Crystal  Space group  Theory  Size of the O NMR quadrupolar coupling C$_{Q}$ [MHz]  Frequency of the uppermost O NQR line [MHz]
Ti3InO  Imma  r²SCAN  0.431  0.122